| Crystal | Space group | Theory | Remark | Magnetic moment [Bohr magnetons per atom] |
|---|---|---|---|---|
| CuLi$_{2}$TaTe$_{4}$ | No. 111 | r2SCAN | - | 0.00 |
| Ni$_{2}$O$_{4}$Si spinel | - | r2SCAN+U+rVV10 | - | 0.00 |
| BaO$_{4}$Tl$_{2}$ | No. 11 | r2SCANh | - | 0.00 |
| HfSnO3 | R3m | r2SCAN | - | 0.00 |
| ordered Hf$_{0.5}$Ti$_{0.5}$V$_{2}$ | No. 160 | r2SCAN | the magnetic order is undecided | 0.02 |
| Ni3GeTe2 | P63/mmc | r2SCAN+rVV10 | - | 0.00 |
| CuLi$_{2}$Se$_{4}$V | No. 111 | r2SCAN | - | 0.00 |
| Bi$_{2}$Se$_{5}$Sn$_{2}$ | No. 164 | r2SCAN | - | 0.00 |